Calculated properties

formula & symmetry & method & remark & highest phonon wavenumber at q = 0 (without LO–TO splitting) [1/cm] \\
\hline
SiPN$_{3}$ & Amm2 & DFT-PBE & without LO-TO splitting & 1104 \\